DFT results

Calculations on SrSi6N8 [Imm2] (-4.5% uniaxial strain along [001]) with r2SCAN meta-GGA yield an axial stress under uniaxial loading (tensile positive) of -16.22 GPa.
Calculations on β-Si3N4 (under uniaxial strain of +3% in the [0001] direction) with DFT (PBEsol) yield an axial stress under uniaxial loading (tensile positive) of 13.65 GPa.
With DFT (PBEsol), we obtain for SnWO5 [Pm] (+3.6% uniaxial strain along [001], other dimensions held) an axial stress under uniaxial loading (tensile positive) of 5.571 GPa.
With DFT (PBEsol), we obtain for Cu2InAlO4 (copper indium aluminum oxide) [P-6m2, no. 187] (+2% strain along the [0001] axis, no transverse cell relaxation) an axial stress under uniaxial loading (tensile positive) of 8.536 GPa.
With DFT (PBE), we obtain for TiNiSi-type MnNiGe (under uniaxial strain of +1.2% in the [010] direction) (remark: doubtful) an axial stress under uniaxial loading (tensile positive) of 1.283 GPa.
With DFT (PBEsol), we obtain for rutile SnO2 (-3% strain along the [001] axis, no transverse cell relaxation) an axial stress under uniaxial loading (tensile positive) of -13.28 GPa.
With DFT (PBEsol), we obtain for Cu [Fm-3m, no. 225] (under uniaxial strain of +0.8% in the [111] direction) (remark: doubtful) an axial stress under uniaxial loading (tensile positive) of 1.362 GPa.
Calculations on ordered W0.75Mo0.25O3 [Amm2, no. 38] (+2.4% strain along the [010] axis, no transverse cell relaxation) with r2SCAN meta-GGA yield an axial stress under uniaxial loading (tensile positive) of 8.005 GPa.
With DFT (PBE), we obtain for ordered Hf0.5Zr0.5Ni3 [P-6m2, no. 187] (under uniaxial strain of +1% in the [11-20] direction) (remark: doubtful) an axial stress under uniaxial loading (tensile positive) of 2.103 GPa.
Calculations on TaNiAl2 intermetallic [I-4m2, no. 119] (under uniaxial strain of +2% in the [110] direction) with DFT-LDA (remark: doubtful) yield an axial stress under uniaxial loading (tensile positive) of 4.714 GPa.
Calculations on YGa2 intermetallic [P6/mmm, no. 191] (under uniaxial strain of -1.5% in the [0001] direction) with DFT (PBEsol) (remark: doubtful: two programs disagree under PBEsol) yield an axial stress under uniaxial loading (tensile positive) of -1.083 GPa.
With DFT (PBE), we obtain for Cu2In2Se3S [C2, no. 5] (+1.6% strain along the [010] axis, no transverse cell relaxation) (remark: doubtful) an axial stress under uniaxial loading (tensile positive) of 1.048 GPa.